DFT results

With DFT (r2SCAN), we obtain for GaMgCaSr (F-43m, no. 216) an elastic constant (C11) of 43.2 GPa, an elastic constant (C12) of 22.7 GPa and an elastic constant (C44) of 29.3 GPa. Calculations on Fe11Ba2Ge2O22 (P-3m1, no. 164) with r²SCAN+U yield a log moment slope with log volume of 0.06 and a hydrostatic bulk modulus of 139 GPa. With DFT (r2SCAN), we obtain for Sn3Pd4MgLa2 (P-4m2, no. 115) a states at the Fermi level of 0.51 per eV per atom. Calculations on CuPd3 (P63/mmc, no. 194) with DFT (r2SCAN) yield a volume of 14 Å³ per atom. Calculations on Rh3FeTi8 (P4/mmm, no. 123) with DFT (r2SCAN) yield a mean Bader basin volume (Ti) of 12.1 Å³, a mean Bader basin volume (Fe) of 18.0 Å³ and a mean Bader basin volume (Rh) of 21.0 Å³. With DFT (r2SCAN), we obtain for Pt6Ni5Cr (Immm, no. 71) a plasma frequency of 5.55 eV, a rms Fermi velocity of 3.84 ×10⁵ m/s, a resistivity times mean free path of 7.45 ×10⁻¹⁶ Ω m², a lowest plasma frequency of 5.46 eV, a highest plasma frequency of 5.62 eV and a resistivity times mean free path along best axis of 7.44 ×10⁻¹⁶ Ω m². With r²SCAN+U, we obtain for VTa3Sr4O12 (Im-3m, no. 229) a plasma frequency of 2.25 eV, a rms Fermi velocity of 4.42 ×10⁵ m/s, a resistivity times mean free path of 43.5 ×10⁻¹⁶ Ω m² and a spin polarisation of current of -100 %. With r²SCAN shifted to the HSE06 gap, we obtain for Rb2CeUN4 (P2/m) a refractive index at long wavelengths of 2.43, an electronic permittivity of 5.90, a refractive index at 589 nm of 2.59, a birefringence at long wavelengths of 0.474, a birefringence at 589 nm of 0.576 and an onset of direct absorption at 1 per μm of 3.13 eV. With r²SCAN+rVV10, we obtain for Hg2InBr (Cmcm) a unscreened plasma energy of free electrons of 2.69 eV, a least unscreened plasma energy over polarisations of 1.21 eV, a lowest plasmon of 0.91 eV, a width of clear window above plasmon of 0.46 eV, a sunlight absorbed by an opaque piece of 56 % and a daylight through a 10 nm film of 15 %. With DFT (r2SCAN), we obtain for DyNd2Cs3O6 (C2/m, no. 12) a distance to the next valence band of 0.00 eV. Calculations on Ir-193 Mossbauer data on IrAgF5 (C2/c, no. 15) with DFT (r2SCAN) yield an isomer shift against Ir metal (Ir) of -1.92 mm/s. With r²SCAN+rVV10, we obtain for SnGaCuSe4 (I-4, no. 82) an electron effective mass of 0.15 electron masses. Calculations on Sn2GaPd9 (P4/mmm, no. 123) with DFT (r2SCAN) yield a states at the Fermi level of 0.65 per eV per atom. With r²SCAN+rVV10, we obtain for C16H14Cl2CuN4S2 (P21/c) a hole mass (along b) of 11 m_e, a hole mass (at 15° from a) of 14 m_e and a hole mass (at 15° from the normal to the ab plane) of 38 m_e. With r²SCAN+rVV10 shifted to the HSE06 gap, we obtain for C13H12ClCuN9S (Cmc21) a refractive index at long wavelengths of 1.83, an electronic permittivity of 3.35, a refractive index at 589 nm of 1.88, a birefringence at long wavelengths of 0.047, a birefringence at 589 nm of 0.052 and a Abbe number of 24. With DFT (r2SCAN), we obtain for GaMg2LaGe (I4mm, no. 107) an absorption of a small sphere in water (400 to 700 nm) of 15 μm²/μm³ and an absorption of a small sphere in water (700 to 1350 nm) of 6.6 μm²/μm³. Calculations on C12H11N3OS (P-1, no. 2) with r²SCAN+rVV10 yield an energy above hull of 255 meV/atom, a cohesive energy of 4.98 eV/atom and a density of 1.54 g/cm³. With r²SCAN shifted to the HSE06 gap, we obtain for K3TeO3F3 (R3, no. 146) a refractive index at 589 nm (across c) of 1.57 and a refractive index at 589 nm (along c) of 1.55. Calculations on ZnPdMg6 (I4/mmm, no. 139) with DFT (r2SCAN) yield a plasma frequency of 6.82 eV, a rms Fermi velocity of 10.3 ×10⁵ m/s, a resistivity times mean free path of 11.6 ×10⁻¹⁶ Ω m², a lowest plasma frequency of 6.10 eV, a highest plasma frequency of 7.16 eV and a resistivity times mean free path along best axis of 10.8 ×10⁻¹⁶ Ω m². With DFT (r2SCAN), we obtain for defect pyrochlore TcPbO3 a mean Bader basin volume (Pb) of 23.8 Å³, a mean Bader basin volume (Tc) of 10.1 Å³ and a mean Bader basin volume (O) of 11.9 Å³. With DFT (r2SCAN), we obtain for V2MoNi (P4/mmm) a bulk modulus of 207 GPa. Calculations on BeCaKCl5 (C2/c, no. 15) with hybrid DFT (HSE06) yield a calculated least direct gap of 7.10 eV and a calculated band gap with spin-orbit coupling of 7.09 eV. Calculations on TaFe3Sr3Si2O14 (P321, no. 150) with r²SCAN+U shifted to the HSE06 gap yield a refractive index at 589 nm (across c) of 1.87 and a refractive index at 589 nm (along c) of 1.93. Calculations on ZrLaBa2O6 (C2/m, no. 12) with DFT (r2SCAN) yield a formation energy of -3.2 eV per atom.